First-principles data

formula; space group; case; theory; G [GPa]; Young's modulus of elasticity [GPa]
AgMg8Cd7Te16; P-4; -; r²SCAN; 10; 28
Sc5Os4In; P4/m; -; r²SCAN; 73; 189
CsAsS; R-3; -; r²SCAN+rVV10; 6; 15
Fe6Co4AuGa; P4/mmm; -; r²SCAN; 77; 202
IrPt6CuSi4; P-43m; -; r²SCAN; 72; 194
Ni7Cu5; P63; -; r²SCAN; 75; 198
AgHg4Cd6InTe6Se6; P1; spin polarization neglected; r²SCAN+rVV10; 13.3; 36.5
TiMoTe; I4/mmm; -; r²SCAN; 38; 102